With r2SCAN, we obtain for nitrogen incorporated in place of oxygen in an amorphous oxide of In, Ga and Zn in the atomic ratio 2:3:1 (charge -1, as a nitride ion, with N bonded to Ga at 1.88 Å, Zn at 1.91 Å, In at 2.13 Å, In at 2.20 Å) (remark: a learned potential made the glass) a highest harmonic wavenumber of the defect with the host atoms frozen of 694 cm-1 and an AIM charge q(N) of that atom of -1.55 e.
Calculations on InGaZnO₄:Hf (R3m, 25% substitution on the Ga site, [Hf] = 3.1×10²¹ cm⁻³) (crystal with Ga and Zn in separate layers, periodic array of neutral dopants, at the undoped r2SCAN lattice, site symmetry 3m) with r2SCAN (remark: not checked against measurements) yield an average Hf nearest-neighbor distance of 1.991 Å, a minimum nearest-neighbour distance of Hf of 1.959 Å, a d_max(Hf–NN) of 2.050 Å, a displacement of the Hf atom from its ideal lattice site of 0.02 Å and an average bond length of the replaced host atom before doping of 1.932 Å.
With r²SCAN-D4/SMD//B3LYP-D4, we obtain for the Si(NH₂)F₂-NHSiH₃ + H₃O⁺ acid hydrolysis reaction in water (Si–N cleavage, silicon nitride cluster model) (3 additional explicit H₂O, etchant at 1 mol L⁻¹, associative reaction path) (remark: this method missed its lab check; the change with temperature is unreliable; probably overstates the barrier, as another protonated group would leave first; ωB97M-V's Si-N barriers are far below those from measured etch rates) a lg(k/s⁻¹) per bond from Eyring theory at 80 °C and c(etchant) = 1 mol/L of 5.9 and a lg(k/s⁻¹) per bond from Eyring theory at 160 °C and c(etchant) = 1 mol/L of 5.7.
With HSE06 on r²SCAN geometries, we obtain for an O atom (bonded to 3 In; 3.70 Å from the defect) at interstitial H (charge +1; as a hydroxyl; nearest metals Ga at 2.4 Å, In at 2.4 Å, Ga at 2.6 Å, Ga at 2.6 Å and In at 2.8 Å) in amorphous In-Ga oxide (In:Ga = 2:1) (remark: such values missed their lab check; a learned potential made the glass; includes a lasting rearrangement of the glass) a ¹⁷O quadrupolar coupling constant C_Q of 4.68 MHz.